BLYP predicts that the (1 0 0) face of tetragonal Ag2Cu5 (I4/mmm) (6.9 Å film) (remark: doubtful: it includes the strain energy of another functional's geometry) has a surface energy γ of 1.0 J/m^2. HSEsol gives the (1 0 0) face of tetragonal Pb4SnSe2Te3 (I4mm) (8.9 Å film) a theoretical direct band gap of 1.095 eV. HSE predicts that the (0 0 1) face of orthorhombic CaIrInGa2Al (Pmma) (14.2 Å film) has a theoretical energy gap of 0.0 eV. HISS gives a Mo substitutional on Nb (Mo_Nb) in triclinic Hf2NbWC4 (P-1) (1 in 4) a density of states N(E) averaged over approximately EF ± 0.4 eV of 0.206 states/eV per atom. PET-OMat-S (machine-learned potential) gives the (1 1 0) face of tetragonal Sr5MgIn4 (P4/mmm) (5.7 Å film) a surface energy γ of 0.4 J/m^2. PET-OMat-S (machine-learned potential) gives a neutral Br vacancy (site 3 of 3) in Li3Tl2Br5 (C2/m) (30-atom cell, from the pure elements) a formation energy of 3.0 eV. vdW-DF2 predicts that a (110) slab of IrCoAl2 (about 10 Å thick) has an E_vac − EF of 5.1 eV. PET-OMAD-S (machine-learned potential) gives HfZr3Se4H8 (R3m) a bulk modulus of 130 GPa. optPBE-vdW predicts that monoclinic Y3LuSi4 (Cm) has a density of states N(E) averaged over approximately EF ± 0.4 eV of 0.528 states/eV per atom and an alloy formation enthalpy from the Cmcm parent compounds YSi and LuSi of 4.717 meV per atom. GGA-PBEsol predicts that the (1 0 0) face of tetragonal YNbSi (I4/mmm) (5.9 Å film) has a density of states N(E) averaged over approximately EF ± 0.2 eV of 1.101 states/eV per atom. GGA-PBEsol gives trigonal VWAl (P3m1) (remark: without LO-TO splitting) a highest optical phonon frequency at Γ of 323 cm⁻¹. r²SCAN predicts that hexagonal Sr3PdAl3Ge2 (P-62m) has a density of states N(E) averaged over approximately EF ± 0.4 eV of 0.396 states/eV per atom, a shear modulus (VRH average) of 35.79 GPa, a Young's modulus (Voigt–Reuss–Hill average) of 88.97 GPa, a c11 of 83.77 GPa, a c12 of 37.21 GPa and a c13 of 40.63 GPa.